Task: estimate the r²SCAN result for MgNpRuO6 in Pmmm.
Answer: enthalpy of formation -2.2 eV atom⁻¹

Task: estimate the r²SCAN+U result for Fe2AlVO6 in P1.
Answer: enthalpy of formation -2.3 eV atom⁻¹

Task: estimate the r²SCAN result for the (611) facet of W4Si3 in No. 220.
Answer: surface energy per unit area 2.1 J m⁻²

Q: What does HSE give for SrLaGaTcO6 in P-43m?
A: The enthalpy of formation is -2.5 eV atom⁻¹.